DFT results

r2SCAN+rVV10 predicts that the reaction Si-C + H2S → Si-SH + H-C of one molecule with one Si-C bond in amorphous silicon oxycarbide with 9% C and no H (modelled as Si42C10O64) (at one 1.88 Å bond picked as typical, with the attacked Si bonded to 2 O and 2 C, and the leaving C to 4 Si at angles of 87°, 109° and 139° to the bond) (remark: this method missed its lab check on reaction energies; the glass is a bond-switching model) has a free energy of reaction (each gas at 1 bar, 25 °C) of 1.90 eV, a free energy of reaction (each gas at 1 bar, 400 °C) of 2.56 eV and a free energy of reaction (each gas at 1 bar, 900 °C) of 3.40 eV.
r2SCAN+rVV10 gives the reaction Hf-N + HCl → Hf-Cl + H-N of one molecule with one Hf-N bond in non-crystalline Hf2Si2O5N2 (at one 2.41 Å bond picked as typical, with the attacked Hf bonded to 5 O and 3 N, and the leaving N to 2 Si and 2 Hf at angles of 90°, 97° and 129° to the bond) (remark: this method missed its lab check on reaction energies; a learned potential made the glass; other bonds change too; the search is unsure in glasses with a metal; the molecule falls apart with no barrier; the attacked bond doesn't fully break) a free energy of reaction (each gas at 1 bar, 25 °C) of 0.84 eV, a free energy of reaction (each gas at 1 bar, 400 °C) of 1.46 eV and a free energy of reaction (each gas at 1 bar, 900 °C) of 2.26 eV.